Calculated properties

ordered WS1.5Se0.5, isolated sheet, isotropic in-plane strain of +1% | MS2 | calculated band gap 1.58 eV
Ti2MoCN2 (P-3m1), +1.6% uniaxial strain along [1-100] | r2SCAN | lattice constant a 3.050 Å | lattice constant c 14.99 Å | density 6.437 g/cm³ | mean distance to the nearest neighbour 2.125 Å | shortest distance from N to its first shell of neighbours 2.109 Å | longest distance from N to its first shell of neighbours 2.263 Å
Fe3Pt3PdNi5 (Pm), +1.5% uniaxial strain along [100] | PBE | longest distance from Fe to its first shell of neighbours 2.871 Å | mean transverse strain -0.475 %
rhombohedral Fe6CuSn4 (R-3m, #166) | PET-OMat-S (machine-learned potential) (remark: without LO-TO splitting) | top optical phonon 246 cm-1
tetragonal MgNb2Se6 (P4_2/mnm, #136) | PBE | density of states within about 0.4 eV of the Fermi level 0.371 states/eV per atom
CoTe (Cmcm) | PBE | calculated band gap 0.00 eV
tetragonal La3FeAl2O9 (P4/mmm, #123), +2.4% equibiaxial strain in (001) | WC | density of states within about 0.4 eV of the Fermi level 0.209 states/eV per atom | spin polarisation near the Fermi level -58.52 %
HfSn2S5Se, isolated sheet, isotropic in-plane strain of +0.75% | HSE06@PBE | calculated band gap 1.56 eV
TaCrP8 (C2) | PET-OMat-S (machine-learned potential) | energy of formation -0.28 eV/atom
Be2Zn2SeSTe2 (P3m1) | PBE | calculated smallest direct gap 1.062 eV
Mg3CdZn2Te6 (P3m1) | PET-OMat-S (machine-learned potential) | lowest optical phonon at the zone centre (negative if imaginary) 20.74 cm⁻¹
ordered SnS1.5Se0.5, isolated sheet, uniaxial ε = +3% along the shortest lattice translation | PBEsol | calculated band gap 0.95 eV
cubic cesium iodide (Fm-3m, #225), -1.5% equibiaxial strain in (001) | HSE06 | calculated smallest direct gap 5.074 eV; vs observed: unstrained CsI (Pm-3m): band gap 6.2 eV
NbSbCl (R3m) | PBE+D3(BJ) | volume 22.2 Å³/atom
willemite-II silicon nitride | LAK | energy relative to the P63/m structure 115.7 meV/atom
orthorhombic WVO4 (Pnc2, #30) | PBEsol | density 7.981 g/cm³ | mean distance to the nearest neighbour 1.955 Å | lattice constant a 4.844 Å | lattice constant b 4.591 Å | lattice constant c 5.591 Å | mean distance from the V site to its 6 nearest neighbours 1.986 Å
rhombohedral GaBAsBi (R3m, #160) | r2SCAN+rVV10 | volume 20.8 Å³/atom
orthorhombic HfWO5 (Pmc2_1, #26), lattice parameters set to TiWO5 values | WC | mean electron mass 0.92 m_e
rhombohedral SrAg4CTe (R3m, #160) | AM05 | volume 20.5 Å³/atom
rhombohedral MgNiFe4O8 (R3m, #160), at a pressure of 6 GPa | PBE+U | largest spin moment on one atom 4.184 μB
fluorite-type SnO2 (Fm-3m) | r2SCAN (remark: without LO-TO splitting) | top optical phonon 542 cm-1; vs observed: SnO2 (rutile, P42/mnm): highest zone-centre phonon 776 cm⁻¹ (B2g Raman)
orthorhombic AgInSeS (I2_12_12_1, #24) | PBE (remark: doubtful: the gap is so narrow that the bands may be crossed or inverted) | calculated band gap 0.14 eV
rhombohedral In4NP2As (R3m, #160) | PET-MAD-S 1.6 (machine-learned potential) | volume 23.6 Å³/atom
orthorhombic Mo2IrCu (Pmm2, #25), at a pressure of 2 GPa | LDA | volume 13.7 Å³/atom